formula, symmetry, system, functional, remark, electron band mass [m₀]
V2O5, "I4/mmm, tetragonal", -, DFT-PBEsol, doubtful: the gap is so narrow that the bands may be inverted, 0.79
Zr2SnSe6, "C2/m, monoclinic", -, r2SCAN+rVV10, doubtful, 0.75
C7H16F3NO3S, "P-1, triclinic", P = 2 GPa, r2SCAN+D3(BJ), -, 1.10
Cd2ZnWO6, P21/c, +4.5% shear strain between [001] and [010], DFT (r2SCAN), -, 0.78